Calculated properties

Calculations on the band of the Si-O stretch of OH bonded to Si (3 modes per cell) at the reacting site before the step O-H* + SiMe3Cl → O-SiMe3* + HCl on amorphous SiO₂ surface with 4.1 OH groups per nm² (cell area 1.5 nm²) with rev-vdW-DF2 (remark: not checked against measurements; one small patch, and a learned potential made the glass) yield an infrared intensity (per cell, field normal to the surface) of 180 km/mol.